Computed values

According to HSE06 on r2SCAN geometries, an O atom (bonded to 1 In, 1 Ga and 1 Zn at 1.82 to 2.14 Å) in amorphous InGaZnO4 of low density (5.24 g/cm³) (defect-free, quenched sample 6) (remark: such values missed their lab check; a learned potential made the glass) has a quadrupole coupling C_Q of ¹⁷O of 5.46 MHz.